First-principles data

TlNiIrCl6 [P312] was studied in HSE, where its theoretical least direct gap equals 3.39 eV and its theoretical band gap with spin-orbit coupling equals 3.06 eV. ZnAl2Se2S2 [C2] was studied in GW (G0W0 from r²SCAN), where its theoretical least direct gap equals 4.31 eV, its quasiparticle weight at valence top equals 0.79, its quasiparticle weight at conduction bottom equals 0.81, its theoretical band gap with spin-orbit coupling equals 4.22 eV and its theoretical least direct gap with spin-orbit coupling equals 4.27 eV. Within r²SCAN, yttrium nickel germanide (Y2Ni3Ge) [#166] is found to have a field gradient Vzz (Y) of 0.68 ×10²¹ V/m², a field gradient's asymmetry (Y) of 0.00, a field gradient Vzz (Ni) of -1.39 ×10²¹ V/m², a field gradient's asymmetry (Ni) of 0.87, a quadrupole coupling size (Ni) of 5.46 MHz and a highest NQR line (Ni) of 3.05 MHz. Within r²SCAN, intermetallic Cr5Ni5Rh2 [#12] is found to have a volume of 12 Å³ per atom.